Computed values

Within PBE, PtBe12 (I4/mmm, #139) (+1.5% uniaxial strain along [001]) is found to have a softest optical mode frequency at q = 0 (negative if unstable) of 93.88 cm⁻¹. HfSi (hafnium monosilicide) (Pnma, #62) (on the lattice of TiSi) was studied in PBE, where its softest optical mode frequency at q = 0 (negative if unstable) equals 131.5 cm⁻¹.